DFT results

Mo(PF$_{3}$)$_{6}$ on Si-terminated tetragonal MoSi$_{2}$(112) was studied in detailed balance with unit sticking on r2SCAN+rVV10//rev-vdW-DF2 (remark: the same calculation in rev-vdW-DF2 missed its lab check on binding energies), where its log10 of the desorption rate constant in s⁻¹ at 200 °C equals 11.6, its log10 of the desorption rate constant in s⁻¹ at 300 °C equals 12.5 and its log10 of the desorption rate constant in s⁻¹ at 400 °C equals 13.2.

Within detailed balance with unit sticking on r2SCAN+rVV10//rev-vdW-DF2, Al(Me-amd)Cl2 adsorbed on Al/Cu-terminated θ-CuAl2(101) (Me-amd: N,N'-dimethylacetamidinate) (remark: the same calculation in rev-vdW-DF2 missed its lab check on binding energies; some starts fell apart, so it may be short-lived) is found to have a log10 of the desorption rate constant in s⁻¹ at 200 °C of 0.7, a log10 of the desorption rate constant in s⁻¹ at 300 °C of 3.9 and a log10 of the desorption rate constant in s⁻¹ at 400 °C of 6.1.

Within detailed balance with unit sticking on r2SCAN+rVV10//rev-vdW-DF2, HCl adspecies on the Al termination of Ni$_{2}$Al$_{3}$(10$\bar{1}$1) (remark: the same calculation in rev-vdW-DF2 missed its lab check on binding energies; some starts fell apart, so it may be short-lived) is found to have a log10 of the desorption rate constant in s⁻¹ at 200 °C of 11.0, a log10 of the desorption rate constant in s⁻¹ at 300 °C of 11.5 and a log10 of the desorption rate constant in s⁻¹ at 400 °C of 11.7.

Mo(C$_{6}$H$_{6}$)$_{2}$/Mo(321) was studied in detailed balance with unit sticking on optB88-vdW//rev-vdW-DF2 (remark: the same calculation in rev-vdW-DF2 missed its lab check on binding energies; an adsorbate's ring lies on the surface, and has nearly left its metal), where its log10 of the desorption rate constant in s⁻¹ at 200 °C equals -37.8, its log10 of the desorption rate constant in s⁻¹ at 300 °C equals -28.3 and its log10 of the desorption rate constant in s⁻¹ at 400 °C equals -21.6.

Within detailed balance with unit sticking on optB88-vdW//rev-vdW-DF2, Hf(CH3O)(MeCp)2(CH3) adsorbed on Hf/N-terminated HfN(100) (remark: the same calculation in rev-vdW-DF2 missed its lab check on binding energies) is found to have a log10 of the desorption rate constant in s⁻¹ at 200 °C of -7.1, a log10 of the desorption rate constant in s⁻¹ at 300 °C of -2.5 and a log10 of the desorption rate constant in s⁻¹ at 400 °C of 0.8.

SiCl$_{2}$F$_{2}$ on the Ni/Si-terminated NiSi(010) surface (b < a < c setting) was studied in detailed balance with unit sticking on rev-vdW-DF2 (remark: this method missed its lab check on binding energies), where its log10 of the desorption rate constant in s⁻¹ at 200 °C equals 13.2, its log10 of the desorption rate constant in s⁻¹ at 300 °C equals 13.6 and its log10 of the desorption rate constant in s⁻¹ at 400 °C equals 13.9.

Within detailed balance with unit sticking on r2SCAN+rVV10//rev-vdW-DF2, CH2CCHCCH adsorbed on Ir(100) (remark: the same calculation in rev-vdW-DF2 missed its lab check on binding energies) is found to have a log10 of the desorption rate constant in s⁻¹ at 200 °C of -47.2, a log10 of the desorption rate constant in s⁻¹ at 300 °C of -35.4 and a log10 of the desorption rate constant in s⁻¹ at 400 °C of -27.1.

Al(N(CH$_{3}$)$_{2}$)2(CH$_{3}$)* on Al$_{3}$Ta(110) (Al-terminated) was studied in detailed balance with unit sticking on rev-vdW-DF2 (remark: this method missed its lab check on binding energies), where its log10 of the desorption rate constant in s⁻¹ at 400 °C equals -0.6.

AlH2(iPr-amd) adsorbed on Co(0001) (iPr-amd: N,N'-diisopropylacetamidinate) was studied in detailed balance with unit sticking on optB88-vdW//rev-vdW-DF2 (remark: the same calculation in rev-vdW-DF2 missed its lab check on binding energies), where its log10 of the desorption rate constant in s⁻¹ at 300 °C equals 0.9.

adsorbed cyclo-CH$_{2}$CH$_{2}$CH$_{2}$CH$_{2}$CH$_{2}$CH$_{2}$ on the (100) surface of rhodium was studied in detailed balance with unit sticking on optB88-vdW//rev-vdW-DF2 (remark: the same calculation in rev-vdW-DF2 missed its lab check on binding energies), where its log10 of the desorption rate constant in s⁻¹ at 200 °C equals 6.3, its log10 of the desorption rate constant in s⁻¹ at 300 °C equals 7.8 and its log10 of the desorption rate constant in s⁻¹ at 400 °C equals 8.9.

H2 adsorbed on Al-terminated D023-ZrAl3(110) was studied in detailed balance with unit sticking on optB88-vdW//rev-vdW-DF2 (remark: the same calculation in rev-vdW-DF2 missed its lab check on binding energies), where its log10 of the desorption rate constant in s⁻¹ at 200 °C equals 11.3, its log10 of the desorption rate constant in s⁻¹ at 300 °C equals 11.3 and its log10 of the desorption rate constant in s⁻¹ at 400 °C equals 11.2.

Within detailed balance with unit sticking on rev-vdW-DF2, CH$_{3}$CHO/Ni(111) (remark: this method missed its lab check on binding energies) is found to have a log10 of the desorption rate constant in s⁻¹ at 200 °C of 9.1, a log10 of the desorption rate constant in s⁻¹ at 300 °C of 10.5 and a log10 of the desorption rate constant in s⁻¹ at 400 °C of 11.5.

a SiH$_{3}$OCH(CH$_{3}$)$_{2}$ surface species on C54-TiSi$_{2}$(131) with Si and Ti in the outermost layer (axis lengths a < b < c) was studied in detailed balance with unit sticking on rev-vdW-DF2 (remark: this method missed its lab check on binding energies; some starts fell apart, so it may be short-lived), where its log10 of the desorption rate constant in s⁻¹ at 200 °C equals -1.9, its log10 of the desorption rate constant in s⁻¹ at 300 °C equals 1.6 and its log10 of the desorption rate constant in s⁻¹ at 400 °C equals 4.0.

Al(iPr-amd)Cl2 adsorbed on Al/Cu-terminated η2-CuAl(001) (axes b < c < a) (iPr-amd: N,N'-diisopropylacetamidinate) was studied in detailed balance with unit sticking on r2SCAN+rVV10//rev-vdW-DF2 (remark: the same calculation in rev-vdW-DF2 missed its lab check on binding energies), where its log10 of the desorption rate constant in s⁻¹ at 200 °C equals 0.6, its log10 of the desorption rate constant in s⁻¹ at 300 °C equals 3.9 and its log10 of the desorption rate constant in s⁻¹ at 400 °C equals 6.1.

Within detailed balance with unit sticking on optB88-vdW//rev-vdW-DF2, SiH$_{4}$ adsorbed on the Si-terminated HfSi(210) surface (b < c < a) (remark: the same calculation in rev-vdW-DF2 missed its lab check on binding energies) is found to have a log10 of the desorption rate constant in s⁻¹ at 200 °C of 4.6, a log10 of the desorption rate constant in s⁻¹ at 300 °C of 6.6 and a log10 of the desorption rate constant in s⁻¹ at 400 °C of 8.0.